Computed values

r2SCAN+rVV10 predicts that anatase TiO2 with 1 Ga for Ti and 1 interstitial Li in 16 formula units (lowest arrangement found, stress-free, space group C2, the ideal anatase cell's axes a ≤ b) (remark: this method missed its lab check) has an ω_soft (E ∥ a) of 242 cm⁻¹, a frequency of the b-polarised soft phonon of 242 cm⁻¹, a frequency of the c-polarised soft phonon of 330 cm⁻¹, a Δε_soft/ε_ion along a of 0.22, a soft-mode fraction of the ionic dielectric tensor component ε_ion,bb of 0.22 and a soft-mode fraction of the ionic dielectric constant along c of 0.26. DFT (LDA) predicts that anatase TiO2 ((001) film at 0% biaxial strain, space group I41/amd, the ideal anatase cell's axes a ≤ b) (remark: the same calculation in r2SCAN+rVV10 missed its lab check; r2SCAN+rVV10 missed a lab check of how strain shifts anatase's soft mode) has an ω_soft (E ∥ a) of 240 cm⁻¹, a frequency of the b-polarised soft phonon of 240 cm⁻¹, a frequency of the c-polarised soft phonon of 347 cm⁻¹, a Δε_soft/ε_ion along a of 0.76, a soft-mode fraction of the ionic dielectric tensor component ε_ion,bb of 0.76 and a soft-mode fraction of the ionic dielectric constant along c of 1. DFT (LDA) predicts that rutile TiO2 with 1 Ti replaced by Hf in a supercell of 8 formula units ((101) film coherently strained to RuO2, space group P-1, ideal rutile axes) (remark: the same calculation in r2SCAN+rVV10 missed its lab check; for one orientation of the dopants; r2SCAN+rVV10 missed a lab check of how strain shifts anatase's soft mode; undoped rutile TiO2 comes out much too soft) has an ω_soft (E ∥ a) of 38 cm⁻¹, a frequency of the b-polarised soft phonon of 38 cm⁻¹, a frequency of the c-polarised soft phonon of 38 cm⁻¹, a Δε_soft/ε_ion along a of 0.63, a soft-mode fraction of the ionic dielectric tensor component ε_ion,bb of 0.53 and a soft-mode fraction of the ionic dielectric constant along c of 0.26. DFT (LDA) gives Zr-doped anatase TiO2 (4 Zr replacing Ti per 8 f.u.) (P21, one SQS, σ_ij = 0, ideal anatase frame with a ≤ b) (remark: the same calculation in r2SCAN+rVV10 missed its lab check; functionals disagree on how polar it is) an ω_soft (E ∥ a) of 41 cm⁻¹, a frequency of the b-polarised soft phonon of 41 cm⁻¹, a frequency of the c-polarised soft phonon of 306 cm⁻¹, a Δε_soft/ε_ion along a of 0.21, a soft-mode fraction of the ionic dielectric tensor component ε_ion,bb of 0.21 and a soft-mode fraction of the ionic dielectric constant along c of 0.10. r2SCAN+rVV10 gives RP Sr2TiO4 ((001) film coherently strained by +2% in plane, I4/mmm, undistorted RP cell frame with a ≤ b) (remark: this method missed its lab check; functionals disagree on whether it's polar; r2SCAN+rVV10 missed a lab check of how strain shifts anatase's soft mode) an ω_soft (E ∥ a) of 27 cm⁻¹, a frequency of the b-polarised soft phonon of 27 cm⁻¹, a frequency of the c-polarised soft phonon of 221 cm⁻¹, a Δε_soft/ε_ion along a of 1, a soft-mode fraction of the ionic dielectric tensor component ε_ion,bb of 1 and a soft-mode fraction of the ionic dielectric constant along c of 0.30. DFT-PBEsol gives perovskite-phase SrHfO3 with Ba occupying 6 of the Sr sites in 8 formula units (one quasi-random atomic arrangement, vanishing stress tensor, symmetry P2/m, pseudo-cubic axes a, b, c from shortest to longest) (remark: the same calculation in r2SCAN+rVV10 missed its lab check; its symmetry isn't settled) an ω_soft (E ∥ a) of 76 cm⁻¹, a frequency of the b-polarised soft phonon of 68 cm⁻¹, a frequency of the c-polarised soft phonon of 118 cm⁻¹, a Δε_soft/ε_ion along a of 0.21, a soft-mode fraction of the ionic dielectric tensor component ε_ion,bb of 0.23 and a soft-mode fraction of the ionic dielectric constant along c of 0.24. DFT (LDA) gives Ruddlesden-Popper Sr2TiO4 with 1 Ti replaced by Sn per 4 formula units (P4/m symmetry, relaxed to zero stress, a ≤ b along the ideal RP parent axes) (remark: the same calculation in r2SCAN+rVV10 missed its lab check) an ω_soft (E ∥ a) of 67 cm⁻¹, a frequency of the b-polarised soft phonon of 67 cm⁻¹, a frequency of the c-polarised soft phonon of 218 cm⁻¹, a Δε_soft/ε_ion along a of 0.13, a soft-mode fraction of the ionic dielectric tensor component ε_ion,bb of 0.13 and a soft-mode fraction of the ionic dielectric constant along c of 0.24. DFT (LDA) predicts that a superlattice built from repeated rutile TiO2/ZrO2 (110) bilayers (3 and 1 cation planes in turn, stress-free, space group P1, the ideal rutile cell's axes a ≤ b) (remark: the same calculation in r2SCAN+rVV10 missed its lab check; the rutile cell can't hold a distortion that may lower it; functionals give different space groups; the cell is polar, so this may be a frozen ferroelectric's response; undoped rutile TiO2 comes out much too soft) has an ω_soft (E ∥ a) of 117 cm⁻¹, a frequency of the b-polarised soft phonon of 71 cm⁻¹, a frequency of the c-polarised soft phonon of 67 cm⁻¹, a Δε_soft/ε_ion along a of 0.49, a soft-mode fraction of the ionic dielectric tensor component ε_ion,bb of 0.10 and a soft-mode fraction of the ionic dielectric constant along c of 0.12. r2SCAN+rVV10 predicts that anatase TiO2 with 1 Ba for Ti and 2 F for O in 8 formula units (lowest arrangement found, stress-free, space group P-42m, the ideal anatase cell's axes a ≤ b) (remark: this method missed its lab check) has an ω_soft (E ∥ a) of 59 cm⁻¹, a frequency of the b-polarised soft phonon of 59 cm⁻¹, a frequency of the c-polarised soft phonon of 253 cm⁻¹, a Δε_soft/ε_ion along a of 0.11, a soft-mode fraction of the ionic dielectric tensor component ε_ion,bb of 0.11 and a soft-mode fraction of the ionic dielectric constant along c of 0.23. DFT (LDA) gives Sr-doped rutile TiO2 with 2 Sr replacing Ti and 2 O vacancies per 8 formula units (stress-free P1 cell, most stable atomic arrangement found, axes from the ideal rutile unit cell (a ≤ b)) (remark: the same calculation in r2SCAN+rVV10 missed its lab check; the rutile cell is probably only metastable; the rutile cell is partly reconstructed; functionals give different forms of the rutile cell; undoped rutile TiO2 comes out much too soft) an ω_soft (E ∥ a) of 136 cm⁻¹, a frequency of the b-polarised soft phonon of 282 cm⁻¹, a frequency of the c-polarised soft phonon of 367 cm⁻¹, a Δε_soft/ε_ion along a of 0.10, a soft-mode fraction of the ionic dielectric tensor component ε_ion,bb of 0.07 and a soft-mode fraction of the ionic dielectric constant along c of 0.10. DFT (LDA) gives RP Sr4Ti3O10 ((001) film at -3% biaxial strain, space group Cmce, the ideal Ruddlesden-Popper cell's axes a ≤ b) (remark: the same calculation in r2SCAN+rVV10 missed its lab check; the Ruddlesden-Popper cell can't hold tilts that may lower it; r2SCAN+rVV10 missed a lab check of how strain shifts anatase's soft mode) an ω_soft (E ∥ a) of 215 cm⁻¹, a frequency of the b-polarised soft phonon of 215 cm⁻¹, a frequency of the c-polarised soft phonon of 123 cm⁻¹, a Δε_soft/ε_ion along a of 0.13, a soft-mode fraction of the ionic dielectric tensor component ε_ion,bb of 0.13 and a soft-mode fraction of the ionic dielectric constant along c of 0.14. DFT-PBEsol predicts that perovskite SrTiO3 with 2 La substituting for Sr and 1 Sr vacancy per 4 formula units (lowest arrangement found, stress-free, space group Amm2, pseudocubic axes a ≤ b ≤ c) (remark: the same calculation in r2SCAN+rVV10 missed its lab check; the cell is polar, so this may be a frozen ferroelectric's response; omits the quantum motion that keeps real SrTiO3 non-polar) has an ω_soft (E ∥ a) of 35 cm⁻¹, a frequency of the b-polarised soft phonon of 70 cm⁻¹, a frequency of the c-polarised soft phonon of 53 cm⁻¹, a Δε_soft/ε_ion along a of 0.52, a soft-mode fraction of the ionic dielectric tensor component ε_ion,bb of 0.16 and a soft-mode fraction of the ionic dielectric constant along c of 0.20. r2SCAN+rVV10 gives rutile TiO2 with 3 Ti replaced by Si in a supercell of 8 formula units (one quasi-random cell, stress-free, space group P-1, the ideal rutile cell's axes a ≤ b) (remark: this method missed its lab check; functionals give different space groups; undoped rutile TiO2 comes out much too soft) an ω_soft (E ∥ a) of 106 cm⁻¹, a frequency of the b-polarised soft phonon of 106 cm⁻¹, a frequency of the c-polarised soft phonon of 202 cm⁻¹, a Δε_soft/ε_ion along a of 0.35, a soft-mode fraction of the ionic dielectric tensor component ε_ion,bb of 0.47 and a soft-mode fraction of the ionic dielectric constant along c of 0.11. DFT (LDA) predicts that the perovskite polymorph of KTaO3 ((001) film, -2% epitaxial strain, P4mm structure, pseudocubic cell with a ≤ b) (remark: the same calculation in r2SCAN+rVV10 missed its lab check; the cell is polar, so this may be a frozen ferroelectric's response; r2SCAN+rVV10 missed a lab check of how strain shifts anatase's soft mode; the soft mode is very sensitive to the pseudopotentials) has an ω_soft (E ∥ a) of 163 cm⁻¹, a frequency of the b-polarised soft phonon of 163 cm⁻¹, a frequency of the c-polarised soft phonon of 180 cm⁻¹, a Δε_soft/ε_ion along a of 0.61, a soft-mode fraction of the ionic dielectric tensor component ε_ion,bb of 0.61 and a soft-mode fraction of the ionic dielectric constant along c of 0.13. DFT-PBEsol gives TiO2 in its rutile form (pseudomorphic (001) layer on IrO2, SG P42/mnm, ideal rutile axes a ≤ b) (remark: the same calculation in r2SCAN+rVV10 missed its lab check; r2SCAN+rVV10 missed a lab check of how strain shifts anatase's soft mode; undoped rutile TiO2 comes out much too soft) an ω_soft (E ∥ a) of 127 cm⁻¹, a frequency of the b-polarised soft phonon of 127 cm⁻¹, a frequency of the c-polarised soft phonon of 112 cm⁻¹, a Δε_soft/ε_ion along a of 0.96, a soft-mode fraction of the ionic dielectric tensor component ε_ion,bb of 0.96 and a soft-mode fraction of the ionic dielectric constant along c of 1. DFT-PBEsol predicts that TiO2 in the rutile structure with Ti partially replaced by Sc and V (1 and 1, respectively, in 8 formula units) (stress-free P1 cell, most stable atomic arrangement found, axes from the ideal rutile unit cell (a ≤ b)) (remark: the same calculation in r2SCAN+rVV10 missed its lab check; the cell is polar, so this may be a frozen ferroelectric's response; undoped rutile TiO2 comes out much too soft) has an ω_soft (E ∥ a) of 96 cm⁻¹, a frequency of the b-polarised soft phonon of 111 cm⁻¹, a frequency of the c-polarised soft phonon of 127 cm⁻¹, a Δε_soft/ε_ion along a of 0.16, a soft-mode fraction of the ionic dielectric tensor component ε_ion,bb of 0.12 and a soft-mode fraction of the ionic dielectric constant along c of 0.14. DFT-PBEsol gives rutile TiO2 with 1 Ti replaced by Sn in a supercell of 16 formula units (stress-free, space group Cm, the ideal rutile cell's axes a ≤ b) (remark: the same calculation in r2SCAN+rVV10 missed its lab check; functionals disagree on whether it's polar; the cell is polar, so this may be a frozen ferroelectric's response; undoped rutile TiO2 comes out much too soft) an ω_soft (E ∥ a) of 30 cm⁻¹, a frequency of the b-polarised soft phonon of 30 cm⁻¹, a frequency of the c-polarised soft phonon of 30 cm⁻¹, a Δε_soft/ε_ion along a of 0.55, a soft-mode fraction of the ionic dielectric tensor component ε_ion,bb of 0.55 and a soft-mode fraction of the ionic dielectric constant along c of 0.91. DFT-PBEsol gives rutile TiO2 with 1 Ti replaced by Zr in a supercell of 8 formula units (stress-free, space group C2/m, the ideal rutile cell's axes a ≤ b) (remark: the same calculation in r2SCAN+rVV10 missed its lab check; undoped rutile TiO2 comes out much too soft) an ω_soft (E ∥ a) of 30 cm⁻¹, a frequency of the b-polarised soft phonon of 30 cm⁻¹, a frequency of the c-polarised soft phonon of 70 cm⁻¹, a Δε_soft/ε_ion along a of 0.13, a soft-mode fraction of the ionic dielectric tensor component ε_ion,bb of 0.13 and a soft-mode fraction of the ionic dielectric constant along c of 0.66. DFT (LDA) gives a (111) superlattice of perovskite SrTiO3 and LaAlO3 (2 and 2 cation planes in turn, stress-free, space group P1, pseudocubic axes a ≤ b ≤ c) (remark: the same calculation in r2SCAN+rVV10 missed its lab check; functionals give different space groups; the cell is polar, so this may be a frozen ferroelectric's response; omits the quantum motion that keeps real SrTiO3 non-polar) an ω_soft (E ∥ a) of 38 cm⁻¹, a frequency of the b-polarised soft phonon of 152 cm⁻¹, a frequency of the c-polarised soft phonon of 36 cm⁻¹, a Δε_soft/ε_ion along a of 0.12, a soft-mode fraction of the ionic dielectric tensor component ε_ion,bb of 0.22 and a soft-mode fraction of the ionic dielectric constant along c of 0.16. DFT (LDA) predicts that Ruddlesden-Popper Sr3Ti2O7 (stress-free, space group I4/mmm, the ideal Ruddlesden-Popper cell's axes a ≤ b) (remark: the same calculation in r2SCAN+rVV10 missed its lab check) has an ω_soft (E ∥ a) of 98 cm⁻¹, a frequency of the b-polarised soft phonon of 98 cm⁻¹, a frequency of the c-polarised soft phonon of 200 cm⁻¹, a Δε_soft/ε_ion along a of 0.12, a soft-mode fraction of the ionic dielectric tensor component ε_ion,bb of 0.12 and a soft-mode fraction of the ionic dielectric constant along c of 0.32. DFT (LDA) gives rutile TiO2 with 1 Mg for Ti and 1 O vacancy in 12 formula units (lowest arrangement found, stress-free, space group Pm, the ideal rutile cell's axes a ≤ b) (remark: the same calculation in r2SCAN+rVV10 missed its lab check; the cell is polar, so this may be a frozen ferroelectric's response; undoped rutile TiO2 comes out much too soft) an ω_soft (E ∥ a) of 80 cm⁻¹, a frequency of the b-polarised soft phonon of 80 cm⁻¹, a frequency of the c-polarised soft phonon of 42 cm⁻¹, a Δε_soft/ε_ion along a of 0.15, a soft-mode fraction of the ionic dielectric tensor component ε_ion,bb of 0.15 and a soft-mode fraction of the ionic dielectric constant along c of 0.26. DFT (LDA) predicts that TiO2 in its rutile form (P42/mnm phase, (001) film at 50% of the coherency strain on RhO2, ideal rutile frame with a ≤ b) (remark: the same calculation in r2SCAN+rVV10 missed its lab check; r2SCAN+rVV10 missed a lab check of how strain shifts anatase's soft mode; undoped rutile TiO2 comes out much too soft) has an ω_soft (E ∥ a) of 147 cm⁻¹, a frequency of the b-polarised soft phonon of 147 cm⁻¹, a frequency of the c-polarised soft phonon of 146 cm⁻¹, a Δε_soft/ε_ion along a of 0.95, a soft-mode fraction of the ionic dielectric tensor component ε_ion,bb of 0.95 and a soft-mode fraction of the ionic dielectric constant along c of 1. r2SCAN+rVV10 gives NaCl-type MgO with 2 Be substituted for Mg per 16 formula units (one quasi-random atomic arrangement, (111) film strained -1% along both in-plane directions, symmetry P1, pseudo-cubic axes a, b, c from shortest to longest) (remark: this method missed its lab check; r2SCAN+rVV10 missed a lab check of how strain shifts anatase's soft mode) an ω_soft (E ∥ a) of 475 cm⁻¹, a frequency of the b-polarised soft phonon of 406 cm⁻¹, a frequency of the c-polarised soft phonon of 398 cm⁻¹, a Δε_soft/ε_ion along a of 0.19, a soft-mode fraction of the ionic dielectric tensor component ε_ion,bb of 0.11 and a soft-mode fraction of the ionic dielectric constant along c of 0.12. r2SCAN+rVV10 predicts that perovskite-phase CaTiO3 with Sn occupying 3 of the Ti sites in 8 formula units (SQS, no configurational averaging, zero stress, space group: P1, pseudocubic axes: a ≤ b ≤ c) (remark: this method missed its lab check; the cell is polar, so this may be a frozen ferroelectric's response) has an ω_soft (E ∥ a) of 74 cm⁻¹, a frequency of the b-polarised soft phonon of 74 cm⁻¹, a frequency of the c-polarised soft phonon of 231 cm⁻¹, a Δε_soft/ε_ion along a of 0.11, a soft-mode fraction of the ionic dielectric tensor component ε_ion,bb of 0.69 and a soft-mode fraction of the ionic dielectric constant along c of 0.14. DFT-PBEsol predicts that a rutile TiO2 supercell (16 formula units) containing 2 interstitial H plus 1 Ba substituting for Ti (stress-free P1 cell, most stable atomic arrangement found, axes from the ideal rutile unit cell (a ≤ b)) (remark: the same calculation in r2SCAN+rVV10 missed its lab check; the rutile cell is partly reconstructed; the rutile cell can't hold a distortion that may lower it; the cell is polar, so this may be a frozen ferroelectric's response; undoped rutile TiO2 comes out much too soft) has an ω_soft (E ∥ a) of 98 cm⁻¹, a frequency of the b-polarised soft phonon of 98 cm⁻¹, a frequency of the c-polarised soft phonon of 101 cm⁻¹, a Δε_soft/ε_ion along a of 0.13, a soft-mode fraction of the ionic dielectric tensor component ε_ion,bb of 0.11 and a soft-mode fraction of the ionic dielectric constant along c of 0.14. r2SCAN+rVV10 gives anatase-type TiO2 containing 2 interstitial Li and 2 Ti-site Sc for every 8 formula units (lowest-energy configuration found, relaxed to zero stress, space group P-1, parent anatase axes with a ≤ b) (remark: this method missed its lab check; functionals give different space groups) an ω_soft (E ∥ a) of 82 cm⁻¹, a frequency of the b-polarised soft phonon of 96 cm⁻¹, a frequency of the c-polarised soft phonon of 351 cm⁻¹, a Δε_soft/ε_ion along a of 0.14, a soft-mode fraction of the ionic dielectric tensor component ε_ion,bb of 0.80 and a soft-mode fraction of the ionic dielectric constant along c of 0.22. DFT-PBEsol predicts that a (001) rs-SrO/rs-BaO SL (repeat unit of 3 then 1 cation planes, zero applied stress, space group P4/mmm, axes a ≤ b of the pseudocubic cell) (remark: the same calculation in r2SCAN+rVV10 missed its lab check) has an ω_soft (E ∥ a) of 147 cm⁻¹, a frequency of the b-polarised soft phonon of 147 cm⁻¹, a frequency of the c-polarised soft phonon of 62 cm⁻¹, a Δε_soft/ε_ion along a of 0.84, a soft-mode fraction of the ionic dielectric tensor component ε_ion,bb of 0.84 and a soft-mode fraction of the ionic dielectric constant along c of 0.93. DFT (LDA) predicts that rutile TiO2 with 1 Pb for Ti and 2 interstitial H in 8 formula units (lowest arrangement found, stress-free, space group Cm, the ideal rutile cell's axes a ≤ b) (remark: the same calculation in r2SCAN+rVV10 missed its lab check; undoped rutile TiO2 comes out much too soft) has an ω_soft (E ∥ a) of 213 cm⁻¹, a frequency of the b-polarised soft phonon of 125 cm⁻¹, a frequency of the c-polarised soft phonon of 189 cm⁻¹, a Δε_soft/ε_ion along a of 0.40, a soft-mode fraction of the ionic dielectric tensor component ε_ion,bb of 0.11 and a soft-mode fraction of the ionic dielectric constant along c of 0.24. DFT-PBEsol gives rutile-phase TiO2 containing 3 Ga and 3 Ta in place of Ti atoms per 8 formula units (single quasi-random configuration, unstressed, Imm2 (No. 44), undistorted rutile cell axes, a ≤ b) (remark: the same calculation in r2SCAN+rVV10 missed its lab check; the cell is polar, so this may be a frozen ferroelectric's response; its symmetry isn't settled; undoped rutile TiO2 comes out much too soft) an ω_soft (E ∥ a) of 9 cm⁻¹, a frequency of the b-polarised soft phonon of 9 cm⁻¹, a frequency of the c-polarised soft phonon of 266 cm⁻¹, a Δε_soft/ε_ion along a of 0.37, a soft-mode fraction of the ionic dielectric tensor component ε_ion,bb of 0.37 and a soft-mode fraction of the ionic dielectric constant along c of 0.19. DFT (LDA) predicts that a (111)-oriented SrTiO3/BaTiO3 perovskite superlattice ((m, n) = (1, 3) cation planes, stress σ = 0, SG R3m, pc axes a ≤ b ≤ c) (remark: the same calculation in r2SCAN+rVV10 missed its lab check; the cell is polar, so this may be a frozen ferroelectric's response; omits the quantum motion that keeps real SrTiO3 non-polar) has an ω_soft (E ∥ a) of 88 cm⁻¹, a frequency of the b-polarised soft phonon of 89 cm⁻¹, a frequency of the c-polarised soft phonon of 89 cm⁻¹, a Δε_soft/ε_ion along a of 0.32, a soft-mode fraction of the ionic dielectric tensor component ε_ion,bb of 0.19 and a soft-mode fraction of the ionic dielectric constant along c of 0.19. r2SCAN+rVV10 predicts that the perovskite polymorph of SrSnO3 (coherent (110) layer, biaxial misfit strain u_m = 0%, Pnma phase, pseudo-cubic axes ordered a ≤ b) (remark: this method missed its lab check; functionals give different space groups; r2SCAN+rVV10 missed a lab check of how strain shifts anatase's soft mode) has an ω_soft (E ∥ a) of 149 cm⁻¹, a frequency of the b-polarised soft phonon of 151 cm⁻¹, a frequency of the c-polarised soft phonon of 151 cm⁻¹, a Δε_soft/ε_ion along a of 0.30, a soft-mode fraction of the ionic dielectric tensor component ε_ion,bb of 0.15 and a soft-mode fraction of the ionic dielectric constant along c of 0.16. DFT (LDA) predicts that a superlattice built from repeated rutile TiO2/SnO2 (100) bilayers (layers alternately 2 and 2 cation planes thick, stress-free, space group Pc, axes in the ideal rutile setting) (remark: the same calculation in r2SCAN+rVV10 missed its lab check; the cell is polar, so this may be a frozen ferroelectric's response; undoped rutile TiO2 comes out much too soft) has an ω_soft (E ∥ a) of 223 cm⁻¹, a frequency of the b-polarised soft phonon of 212 cm⁻¹, a frequency of the c-polarised soft phonon of 105 cm⁻¹, a Δε_soft/ε_ion along a of 0.24, a soft-mode fraction of the ionic dielectric tensor component ε_ion,bb of 0.28 and a soft-mode fraction of the ionic dielectric constant along c of 0.44.